DFT results

| Crystal | Symmetry | System | Method | Remark | Result |
|---|---|---|---|---|---|
| hexagonal LaRhSn | P6̄2m, #189 | - | DFT (r2SCAN) | - | highest phonon energy 24 meV |
| triclinic Sm₃AuO₆ | P1̄, #2 | - | DFT (r2SCAN) | - | strongest infrared line 316 cm-1; strongest infrared line's intensity 1291 km/mol; total infrared intensity 7541 km/mol; highest polar longitudinal frequency 670 cm-1 |
| alpha-Na₃PS₄ | - | - | DFT (r2SCAN) | - | highest phonon frequency 562 cm-1; highest longitudinal phonon frequency at gamma 562 cm-1; mean phonon frequency 217 cm-1; Debye temperature of the mean phonon frequency 416 K; widest phonon gap 115 cm-1; zero point energy 40.4 meV/atom |
| tetragonal Hf₃Pt₄Bi₂Sb₂ | I4̄2m, #121 | hole carriers | HSE06+SOC | - | Seebeck coefficient at 900 K (doping 1e+18 per cm³) 157 μV/K; Seebeck coefficient at 900 K (doping 1e+19 per cm³) 462 μV/K; Seebeck coefficient at 900 K (doping 1e+20 per cm³) 285 μV/K; Seebeck coefficient at 900 K (doping 1e+21 per cm³) 114 μV/K |
| orthorhombic In₂S₃ | Cmc2₁, #36 | CB electrons | HSE06+SOC | - | highest power factor over relaxation time (300 K) 1.7 ×10¹⁰ W/(m K² s); highest power factor over relaxation time (600 K) 4.6 ×10¹⁰ W/(m K² s); highest power factor over relaxation time (900 K) 7.7 ×10¹⁰ W/(m K² s) |
| dreyerite (BiVO₄) | - | CB electrons | r2SCAN+SOC | - | Seebeck coefficient at 900 K (doping 1e+18 per cm³) -776 μV/K; Seebeck coefficient at 900 K (doping 1e+19 per cm³) -577 μV/K; Seebeck coefficient at 900 K (doping 1e+20 per cm³) -378 μV/K; Seebeck coefficient at 900 K (doping 1e+21 per cm³) -178 μV/K |
| orthorhombic K₂PdAs₂ | Cmcm, #63 | hole carriers | HSE06+SOC | - | highest power factor over relaxation time (300 K) 32 ×10¹⁰ W/(m K² s); highest power factor over relaxation time (600 K) 54 ×10¹⁰ W/(m K² s); highest power factor over relaxation time (900 K) 65 ×10¹⁰ W/(m K² s) |
| cubic AuSbF₆ | Fm3̄m, #225 | hole carriers | r2SCAN+SOC | The undoped crystal's own electrons and holes change the coefficient by 10 μV/K or more up to 10²⁰ per cm³ at 600 K and up to 10²⁰ at 900 K, and the second set's often at heavier doping and lower temperature too. Those values, of which some even have their sign reversed, hang on the gap, and on giving electrons and holes the same relaxation time. r2SCAN usually makes a gap too narrow. HSE06 gives these bands a gap of 1.70 eV | Seebeck coefficient at 300 K (doping 1e+18 per cm³) 786 μV/K; Seebeck coefficient at 300 K (doping 1e+19 per cm³) 594 μV/K; Seebeck coefficient at 300 K (doping 1e+20 per cm³) 395 μV/K; Seebeck coefficient at 300 K (doping 1e+21 per cm³) 195 μV/K |